Formula, Symmetry, System, Functional, Mean outward shift of the defect site's first shell of neighbours [Å], Largest shift of a host atom [Å]
HfO4Sn, Cmmm, "neutral vacant Sn site (VSn), 24-atom cell", GGA-PBEsol, 0.187, 0.497
ordered YGaAl0.5In0.5N3, P1, "neutral vacant Y site (VY) (site 1 of 2), 36-atom cell", GGA-PBE, 0.188, 0.300
TlAuP2, R3m, "neutral P-on-Tl antisite, 28-atom cell", GGA-PBEsol, -0.347, 0.449
Mo3ReS8, Imm2, "neutral vacant S site (VS) (site 4 of 4), 24-atom cell", PBE+D3(BJ), 0.050, 0.153